When an O atom (bonded to 3 In and 1 Zn; 2.02 Å from the defect) at an O vacancy holding two H (charge +2; as one H on metal and a hydroxyl; the missing O was bonded to 3 In; nearest metals In at 2.1 Å, In at 2.1 Å, In at 2.2 Å, In at 3.0 Å and In at 3.5 Å) in amorphous phase of In-Ga-Zn-O with 4:1:1 cation stoichiometry is calculated with r²SCAN (remark: not checked against measurements; a learned potential made the glass; the structure isn't a minimum in HSE06; without the cell's charged background, about 0.2 eV higher per unit of positive charge; with the core hole its sign may differ), the O 1s BE shift (initial state only) vs. mean O BE of the defect-free film is 0.07 eV and the O 1s BE shift (initial state only, same atom, defective minus pristine) is 0.17 eV. When an O atom (bonded to 3 Ga; 3.60 Å from the defect) at interstitial H (charge -1; as a hydroxyl; nearest metals Ga at 2.6 Å, Ga at 2.6 Å, In at 2.6 Å, Ga at 2.6 Å and In at 2.7 Å) in amorphous phase of In-Ga-Zn-O with 3:2:1 cation stoichiometry is calculated with r²SCAN (remark: not checked against measurements; a learned potential made the glass; it may ionize in a larger cell; metals trap two of the electrons, and in HSE06 such forms are almost never as stable as charge +1; without the cell's charged background, about 0.2 eV higher per unit of positive charge; with the core hole its sign may differ), the O 1s BE shift (initial state only) vs. mean O BE of the defect-free film is 0.70 eV and the O 1s BE shift (initial state only, same atom, defective minus pristine) is 0.02 eV. When an O atom (bonded to 2 In and 1 Ga; 3.73 Å from the defect) at interstitial H (charge -1; as a hydroxyl; nearest metals Ga at 2.2 Å, Zn at 2.3 Å, In at 2.4 Å, In at 3.0 Å and In at 3.0 Å) in amorphous phase of In-Ga-Zn-O with 2:1:1 cation stoichiometry is calculated with r²SCAN (remark: not checked against measurements; a learned potential made the glass; it may ionize in a larger cell; metals trap two of the electrons, and in HSE06 such forms are almost never as stable as charge +1; without the cell's charged background, about 0.2 eV higher per unit of positive charge; with the core hole its sign may differ), the O 1s BE shift (initial state only) vs. mean O BE of the defect-free film is 0.11 eV and the O 1s BE shift (initial state only, same atom, defective minus pristine) is 0.17 eV. When an O atom (bonded to 1 In and 2 Ga; 3.33 Å from the defect) at interstitial H (charge +1; as a hydroxyl; nearest metals Ga at 2.3 Å, In at 2.6 Å, Ga at 2.7 Å, In at 2.9 Å and In at 2.9 Å) in amorphous InGaO_x (In/Ga = 1/5) is calculated with r²SCAN (remark: not checked against measurements; a learned potential made the glass; without the cell's charged background, about 0.2 eV higher per unit of positive charge; with the core hole its sign may differ), the O 1s BE shift (initial state only) vs. mean O BE of the defect-free film is 0.54 eV and the O 1s BE shift (initial state only, same atom, defective minus pristine) is 0.16 eV.